Within HSE06 on r2SCAN geometries, an O atom (bonded to 4 Zn; 2.87 Å from the defect) at an O vacancy (charge 0; the missing O was bonded to 4 Zn; nearest metals Zn at 1.4 Å, Zn at 1.4 Å, Zn at 1.7 Å, Zn at 3.1 Å and Zn at 3.4 Å) in amorphous Ga-Zn oxide (Ga:Zn = 1:2) (remark: such values missed their lab check; a learned potential made the glass) is found to have a quadrupole coupling C_Q of ¹⁷O of 1.96 MHz.
Within r2SCAN with semicore states, an O atom (bonded to 1 Ga and 3 Zn at 1.88 to 2.08 Å) (the higher in coupling of 2 such) in amorphous Ga-Zn-O with Ga:Zn = 1:5 (defect-free, melt-quenched sample 5) (remark: such values missed their lab check; a learned potential made the glass) is found to have a quadrupole coupling C_Q of ¹⁷O of 2.28 MHz.
An O atom (bonded to 2 Ga and 1 Zn at 1.82 to 2.20 Å) in amorphous Ga-Zn-O with Ga:Zn = 5:1 (defect-free, melt-quenched sample 4) was studied in LAK on r2SCAN geometries (remark: such values missed their lab check; a learned potential made the glass), where its quadrupole coupling C_Q of ¹⁷O equals 3.83 MHz.
An O atom (bonded to 1 In and 2 Ga; 2.43 Å from the defect) at an O vacancy holding two H (charge +2; as one H on metal and a hydroxyl; the missing O was bonded to 3 Ga; nearest metals Ga at 1.8 Å, Ga at 2.3 Å, Ga at 2.7 Å, Ga at 3.0 Å and Ga at 3.0 Å) in amorphous In-Ga-O with In:Ga = 1:2 was studied in LAK on r2SCAN geometries (remark: such values missed their lab check; a learned potential made the glass), where its quadrupole coupling C_Q of ¹⁷O equals 5.56 MHz.
An O atom (bonded to 2 In and 1 Ga; 3.76 Å from the defect) at interstitial H (charge -1; as H on metal; nearest metals Ga at 1.7 Å, Ga at 1.9 Å, Ga at 2.8 Å, Ga at 2.9 Å and In at 3.3 Å) in In-Ga-Zn oxide (amorphous, 3:2:1 metal atomic ratio) was studied in HSE06 on r2SCAN geometries (remark: such values missed their lab check; a learned potential made the glass; usually not the lowest form at this charge), where its quadrupole coupling C_Q of ¹⁷O equals 6.03 MHz.
Within HSE06 on r2SCAN geometries, an O atom (bonded to 1 In, 1 Ga and 2 Zn; 3.77 Å from the defect) at interstitial H (charge -1; as a hydroxyl; nearest metals In at 2.6 Å, In at 2.6 Å, Zn at 2.8 Å, In at 2.9 Å and Zn at 3.1 Å) in In-Ga-Zn oxide (amorphous, 2:1:2 metal atomic ratio) (remark: such values missed their lab check; a learned potential made the glass; it may ionize in a larger cell; metals trap two of the electrons, and in HSE06 such forms are almost never as stable as charge +1) is found to have a quadrupole coupling C_Q of ¹⁷O of 2.64 MHz.
An O atom (bonded to 1 In, 1 Ga and 1 Zn; 3.92 Å from the defect) at an O vacancy (charge 0; the missing O was bonded to 2 In and 2 Zn; nearest metals In at 1.7 Å, Zn at 1.7 Å, In at 2.4 Å, Zn at 2.7 Å and Zn at 3.1 Å) in In-Ga-Zn oxide (amorphous, 5:1:6 metal atomic ratio) was studied in HSE06 on r2SCAN geometries (remark: such values missed their lab check; a learned potential made the glass), where its quadrupole coupling C_Q of ¹⁷O equals 5.24 MHz.
An O atom (bonded to 2 In, 1 Ga and 1 Zn; 3.07 Å from the defect) at an O vacancy with one H 2.1 Å away (charge -1; as H on metal; the missing O was bonded to 2 In, 1 Ga and 1 Zn; the metals nearest to the vacant site are In at 1.3 Å, In at 2.1 Å, Ga at 2.3 Å, Zn at 2.7 Å and Ga at 3.4 Å) in amorphous InGaZnO₄ cooled from the melt at 3 K/ps was studied in LAK on r2SCAN geometries (remark: such values missed their lab check; a learned potential made the glass; metals trap two of the electrons, and in HSE06 such forms are almost never as stable as charge +1), where its quadrupole coupling C_Q of ¹⁷O equals -2.83 MHz.
An O atom (bonded to 4 Zn at 1.93 to 2.17 Å) in amorphous In-Zn-O with In:Zn = 1:2 (defect-free, melt-quenched sample 3) was studied in r2SCAN with semicore states (remark: such values missed their lab check; a learned potential made the glass), where its quadrupole coupling C_Q of ¹⁷O equals -2.58 MHz.
Within r2SCAN, an O atom (bonded to 2 Ga and 2 Zn; 3.55 Å from the defect) at interstitial H (charge +1; as a hydroxyl; nearest metals Zn at 2.3 Å, Zn at 2.4 Å, Zn at 2.4 Å, Zn at 2.6 Å and Ga at 3.6 Å) in amorphous Ga-Zn-O with Ga:Zn = 1:1 (remark: such values missed their lab check; a learned potential made the glass) is found to have a quadrupole coupling C_Q of ¹⁷O of 1.61 MHz and a field-gradient asymmetry η of 0.54.
An O atom (bonded to 2 In, 1 Ga and 1 Zn; 2.76 Å from the defect) at an O vacancy with one H 6.0 Å away (charge -1; as H on metal; the missing O was bonded to 1 In and 2 Ga; the metals nearest to the vacant site are In at 2.0 Å, Zn at 2.3 Å, Ga at 2.5 Å, Ga at 3.0 Å and In at 3.1 Å) in In-Ga-Zn oxide (amorphous, 2:3:1 metal atomic ratio) was studied in LAK on r2SCAN geometries (remark: such values missed their lab check; a learned potential made the glass; it may ionize in a larger cell; metals trap two of the electrons, and in HSE06 such forms are almost never as stable as charge +1), where its quadrupole coupling C_Q of ¹⁷O equals 3.02 MHz.
Within LAK on r2SCAN geometries, an O atom (bonded to 3 In and 1 Zn; to 3 In and 2 Zn without the defect; 2.33 Å from the defect) at an O vacancy (charge +2; the missing O was bonded to 3 In and 1 Ga; nearest metals In at 2.2 Å, In at 2.3 Å, In at 2.5 Å, Ga at 2.6 Å and Ga at 3.1 Å) in In-Ga-Zn oxide (amorphous, 2:1:3 metal atomic ratio) (remark: such values missed their lab check; a learned potential made the glass; the sign means little, as η is near 1) is found to have a quadrupole coupling C_Q of ¹⁷O of -2.02 MHz.
Within r2SCAN, an O atom (bonded to 3 Ga; 3.81 Å from the defect) at interstitial H (charge -1; as a hydroxyl; nearest metals Ga at 2.6 Å, In at 2.7 Å, Ga at 2.8 Å, Ga at 2.9 Å and Ga at 3.2 Å) in amorphous In-Ga-O with In:Ga = 1:5 (remark: such values missed their lab check; a learned potential made the glass; metals trap two of the electrons, and in HSE06 such forms are almost never as stable as charge +1; includes a lasting rearrangement of the glass) is found to have a quadrupole coupling C_Q of ¹⁷O of 4.47 MHz and a field-gradient asymmetry η of 0.31.
An O atom (bonded to 1 Ga and 2 Zn; 2.73 Å from the defect) at an O vacancy (charge +2; the missing O was bonded to 2 Ga and 1 Zn; nearest metals Ga at 2.3 Å, Zn at 2.4 Å, Ga at 2.6 Å, Ga at 3.5 Å and Ga at 3.6 Å) in In-Ga-Zn oxide (amorphous, 1:4:1 metal atomic ratio) was studied in LAK on r2SCAN geometries (remark: such values missed their lab check; a learned potential made the glass), where its quadrupole coupling C_Q of ¹⁷O equals 4.80 MHz.
Within LAK on r2SCAN geometries, an O atom (bonded to 2 In, 1 Ga and 1 Zn; 3.55 Å from the defect) at an O vacancy (charge 0; the missing O was bonded to 3 In and 1 Zn; nearest metals In at 2.0 Å, In at 2.1 Å, Zn at 2.5 Å, In at 2.7 Å and Zn at 2.9 Å) in In-Ga-Zn oxide (amorphous, 3:1:1 metal atomic ratio) (remark: such values missed their lab check; a learned potential made the glass; it may ionize in a larger cell; the sign means little, as η is near 1) is found to have a quadrupole coupling C_Q of ¹⁷O of -2.03 MHz.
Within HSE06 on r2SCAN geometries, an O atom (bonded to 4 In; 3.69 Å from the defect) at an O vacancy holding one H (charge +1; as H on metal; the missing O was bonded to 2 In and 1 Ga; nearest metals Ga at 1.9 Å, In at 2.1 Å, In at 2.7 Å, In at 3.3 Å and In at 3.5 Å) in amorphous In-Ga oxide (In:Ga = 2:1) (remark: such values missed their lab check; a learned potential made the glass; the sign means little, as η is near 1) is found to have a quadrupole coupling C_Q of ¹⁷O of 2.05 MHz.
An O atom (bonded to 3 In and 1 Zn; 3.39 Å from the defect) at an O vacancy with one H 3.5 Å away (charge -1; as H on metal; the missing O was bonded to 3 In and 1 Zn; the metals nearest to the vacant site are In at 1.9 Å, In at 2.2 Å, In at 2.2 Å, In at 2.4 Å and Zn at 2.9 Å) in amorphous In-Ga-Zn oxide (In:Ga:Zn = 4:2:3) was studied in LAK on r2SCAN geometries (remark: such values missed their lab check; a learned potential made the glass; it may ionize in a larger cell; metals trap two of the electrons, and in HSE06 such forms are almost never as stable as charge +1), where its quadrupole coupling C_Q of ¹⁷O equals 0.76 MHz.
An O atom (bonded to 2 In and 2 Ga; 3.84 Å from the defect) at interstitial H (charge -1; as H on metal; nearest metals Ga at 1.7 Å, Ga at 2.0 Å, In at 3.1 Å, In at 3.1 Å and In at 3.3 Å) in amorphous In-Ga oxide (In:Ga = 1:1) was studied in LAK on r2SCAN geometries (remark: such values missed their lab check; a learned potential made the glass; usually not the lowest form at this charge), where its quadrupole coupling C_Q of ¹⁷O equals 2.73 MHz.
An O atom (bonded to 3 Ga; 3.03 Å from the defect) at interstitial H (charge -1; as H on metal; nearest metals Ga at 1.6 Å, Zn at 2.5 Å, Zn at 3.0 Å, Zn at 3.1 Å and Zn at 3.2 Å) in amorphous Ga-Zn-O with Ga:Zn = 2:1 was studied in HSE06 on r2SCAN geometries (remark: such values missed their lab check; a learned potential made the glass; usually not the lowest form at this charge), where its quadrupole coupling C_Q of ¹⁷O equals 4.48 MHz.
Within LAK on r2SCAN geometries, an O atom (bonded to 4 In; 3.52 Å from the defect) at an O vacancy holding one H (charge +1; as H on metal; the missing O was bonded to 3 In; nearest metals In at 2.1 Å, In at 2.3 Å, In at 2.4 Å, Zn at 3.1 Å and In at 3.8 Å) in amorphous In-Zn-O with In:Zn = 5:1 (remark: such values missed their lab check; a learned potential made the glass) is found to have a quadrupole coupling C_Q of ¹⁷O of 2.82 MHz.
An O atom (bonded to 3 In at 2.08 to 2.16 Å) in amorphous In-Ga-O with In:Ga = 3:1 (defect-free, melt-quenched sample 7) was studied in r2SCAN with semicore states (remark: such values missed their lab check; a learned potential made the glass), where its quadrupole coupling C_Q of ¹⁷O equals 4.59 MHz.
An O atom (bonded to 1 In and 2 Zn at 1.95 to 2.06 Å) in amorphous In-Zn-O with In:Zn = 1:5 (defect-free, melt-quenched sample 4) was studied in r2SCAN with semicore states (remark: such values missed their lab check; a learned potential made the glass), where its quadrupole coupling C_Q of ¹⁷O equals -3.22 MHz.
Within HSE06 on r2SCAN geometries, an O atom (bonded to 2 Ga; to 2 Ga and 1 Zn without the defect; 2.73 Å from the defect) at an O vacancy (charge +2; the missing O was bonded to 1 In, 1 Ga and 1 Zn; nearest metals In at 2.1 Å, Zn at 2.3 Å, Ga at 2.6 Å, Ga at 3.7 Å and Ga at 3.9 Å) in In-Ga-Zn oxide (amorphous, 1:2:1 metal atomic ratio) (remark: such values missed their lab check; a learned potential made the glass) is found to have a quadrupole coupling C_Q of ¹⁷O of -6.98 MHz.
An O atom (bonded to 1 In and 3 Zn; 3.25 Å from the defect) at an O vacancy holding one H (charge +1; as H on metal; the missing O was bonded to 4 Zn; nearest metals Zn at 1.9 Å, Zn at 2.0 Å, Zn at 2.0 Å, Zn at 3.0 Å and Zn at 3.5 Å) in amorphous In-Zn-O with In:Zn = 1:3 was studied in r2SCAN (remark: such values missed their lab check; a learned potential made the glass; the sign means little, as η is near 1), where its quadrupole coupling C_Q of ¹⁷O equals -1.49 MHz and its field-gradient asymmetry η equals 0.90.
An O atom (bonded to 3 Ga; 2.79 Å from the defect) at an O vacancy holding one H (charge +1; as H on metal; the missing O was bonded to 3 Ga; nearest metals Ga at 1.7 Å, Ga at 1.9 Å, Ga at 2.3 Å, Ga at 3.0 Å and Ga at 3.7 Å) in Ga₂O₃ in the amorphous state was studied in r2SCAN (remark: such values missed their lab check; a learned potential made the glass), where its quadrupole coupling C_Q of ¹⁷O equals 4.86 MHz and its field-gradient asymmetry η equals 0.56.
An O atom (bonded to 2 In and 2 Zn; 4.00 Å from the defect) at an O vacancy (charge 0; the missing O was bonded to 1 In and 2 Zn; nearest metals Zn at 1.7 Å, In at 1.8 Å, Zn at 2.4 Å, In at 3.5 Å and In at 3.5 Å) in amorphous In-Zn oxide (In:Zn = 2:1) was studied in HSE06 on r2SCAN geometries (remark: such values missed their lab check; a learned potential made the glass; includes a lasting rearrangement of the glass), where its quadrupole coupling C_Q of ¹⁷O equals -1.91 MHz.
Within r2SCAN, an O atom (bonded to 1 Ga and 3 Zn; 2.77 Å from the defect) at an O vacancy holding two H (charge 0; as two H on metals; the missing O was bonded to 2 Ga and 1 Zn; nearest metals Ga at 1.8 Å, Ga at 1.9 Å, Zn at 2.5 Å, Ga at 2.6 Å and Zn at 3.2 Å) in In-Ga-Zn oxide (amorphous, 1:3:6 metal atomic ratio) (remark: such values missed their lab check; a learned potential made the glass; the sign means little, as η is near 1) is found to have a quadrupole coupling C_Q of ¹⁷O of 3.61 MHz and a field-gradient asymmetry η of 0.96.
Within LAK on r2SCAN geometries, an O atom (bonded to 4 In; to 3 In without the defect; 3.91 Å from the defect) at an O vacancy (charge +2; the missing O was bonded to 3 In and 1 Ga; nearest metals Ga at 2.3 Å, In at 2.6 Å, In at 2.6 Å, In at 2.6 Å and Zn at 2.7 Å) in In-Ga-Zn oxide (amorphous, 4:1:1 metal atomic ratio) (remark: such values missed their lab check; a learned potential made the glass; the sign means little, as η is near 1) is found to have a quadrupole coupling C_Q of ¹⁷O of -2.79 MHz.